Computed values

- interstitial O at the coincidence interface of tetragonal MoSi2(110) with Ti(0001), one solute atom per 0.71 nm², matched at 4:9 surface cells, rotated by 0.1°, Ti strained by 2.8% and 2.5%: DFT (r2SCAN) (remark: this method missed its lab check; an idealized interface, with no sites tried inside the Ti; the conductor would break within itself first) Rice-Wang change in cleavage work per impurity atom (negative when embrittling), impurity left on the MoSi2 side of the cleaved interface 1.23 eV, W_sep(segregated) − W_sep(clean) per unit area, solute on the MoSi2 fracture surface 0.28 J/m2
- hydrogenated amorphous silicon carbonitride (a-SiCN:H, 39 at.% H, Si36N22C28H54 cell), reaction Si-CH3 + HBr → Si-Br + CH4 of one molecule with one Si-CH3 bond, single site chosen for a low-energy product: bond length 1.87 Å, Si under attack with 2 N and 2 C neighbors, departing C with 3 H and 1 Si neighbors and angles to the bond of 110°, 111° and 113°: transition-state theory on r2SCAN+rVV10 (remark: not checked against measurements; the glass is a bond-switching model; no tunnelling or back reaction) log10 prefactor (s⁻¹, incl. ZPE term, 900 °C) 12.8
- wurtzite gallium nitride in P63mc, No. 186, F_i-Mg_Ga associate, lowest-energy configuration for each charge state: DFT (r2SCAN) (remark: not checked against measurements) ΔV_rel (q = -2, EF = EV) 11.6 Å^3, relaxation volume (charge state -2, electron reservoir at the CBM) 0.1 Å^3, dE_f/dε_∥ ((001) biaxial strain, tension positive, charge state -2, EF = E_VBM) -158 meV/%, strain derivative of the defect formation energy for uniaxial stress along [100] (tensile strain positive), charge state -2, EF at the VBM, minimum over defect orientations -59 meV/%, maximum strain derivative of the defect formation energy over orientations, uniaxial tension along [100], charge state -2, Fermi level at the VBM -51 meV/%
- CH3NCCH2 on Si-terminated NiSi2(111): rev-vdW-DF2 (remark: this method missed its lab check) E_ads (negative if bound) -2.13 eV, ΔEf (vs. CH4(g), NH3(g), H2(g)) 2.98 eV
- gas-phase reaction Al(CH3CH(CH3)O)(CH3)2 + Si(NH2)4 → Al(NHSi(NH2)3)(CH3)2 + CH3CH(CH3)OH, second reactant: a molecular model of an amino group; surface modeled: silicon nitride: ωB97X-D3(BJ) d(Al-O) for the reacting bond of reactant 1 1.70 Å, MBO(Al–O) for the reacting bond in the first reactant 1.14, Al Hirshfeld charge (first reactant) 0.61 e, second reactant's reacting H–N bond length 1.01 Å, Mayer bond order (MBO) of the reactive H–N bond in the second reactant 0.95
- otherwise bare Si0.5Ge0.5(001)-2×1 surface, biaxially strained by −2.0% to match the in-plane lattice of Si, reaction SiH2CH3* → SiH(CH3)* + H* (decomposition of an adsorbed fragment; the group's H moves to a surface Si atom that is three or more bonds from its site, and its Si atom bonds to a surface Ge atom that is two bonds from its site) at the two atoms of one dimer (Si-SiH2CH3 and Si-H), 2.36 nm² supercell: transition-state theory on RPBE//r2SCAN+rVV10 (remark: r2SCAN+rVV10 missed its lab check on barriers; a spin crossing wasn't calculated; a state with two lone dangling bonds may have a lower, spin-polarized form; a structure isn't fully relaxed; one random arrangement of the alloy) lg(k/s⁻¹), path start → TS, at 400 °C 4.0, lg(k/s⁻¹), path start → TS, at 600 °C 6.0, lg(k/s⁻¹), path start → TS, at 800 °C 7.3, lg(k/s⁻¹), path start → TS, at 1000 °C 8.2
- gaseous TaCl4(OAc)⁺, doublet, cation of: (acetato)tetrachlorotantalum: ωB97X-D3(BJ) highest Hirshfeld spin population among the chlorine atoms 0.55, Hirshfeld spin population on the acetato ligand 0.00
- methylated amorphous SiO2 (a model of SiOCH), with 2.8 Si-CH3 and 1.4 OH per nm², reaction O-H* + Ru(cymene)(chd) → O-Ru(chd)(cymene·H)* (Ru(cymene)(chd) = (1,3-cyclohexadiene)(p-cymene)ruthenium), 1.45 nm² cell: r2SCAN+rVV10 (remark: not checked against measurements; one patch of a glass that a learned potential made; the slab may have a lower form) E(adsorbed products) − E(separated reactants) -0.23 eV
- the reaction C2* → 2 C* on Ni/Si-terminated NiSi(111): harmonic transition-state theory on r2SCAN+rVV10//rev-vdW-DF2 (remark: the same calculation in rev-vdW-DF2 missed its lab check on barriers) log10 k_fwd (s⁻¹) at 200 °C -9.0, log10 k_fwd (s⁻¹) at 300 °C -5.1, log10 k_fwd (s⁻¹) at 400 °C -2.3
- Si(110):F with one F per top Si, etch step (*Si)SiF3 + F(g) → *Si• + SiF4(g) (F• breaking the last Si-Si back bond; once the site has reacted with 2 F2), 1.25 nm² supercell: RPBE//r2SCAN+rVV10 (remark: not checked against measurements) ΔE_rxn (separated reactants → separated products) -6.58 eV, energy of reaction from the isolated reactants to the adsorbed products, without desorption -6.07 eV, energy of the desorbed gaseous product relative to its adsorbed state -0.51 eV
- porous OSG low-k dielectric (SiCOH) with Si:CH3 = 3:2 (represented by Si27C18O45H54), one Ne atom, at the bottleneck of one simulation cell, centered 2.89 Å from the nearest atom of the unperturbed glass, shortest guest–host contact Ne···O 2.94 Å: r2SCAN on r2SCAN+rVV10 geometries (remark: not checked against measurements; the glass is a bond-switching model; a lower path may be missing) energy barrier for permeation from the gas phase to the highest saddle point on the most favourable path through the glass -0.03 eV, energy barrier for diffusion along the easiest path through the glass (highest point minus lowest-energy site) 0.02 eV
- the reaction Rh(C2H5)(CO)2* → Rh(CO)2* + C2H5* on Rh(111): rev-vdW-DF2 (remark: this method puts whole depositions too far uphill) reaction energy at infinite separation of the adsorbed species 0.14 eV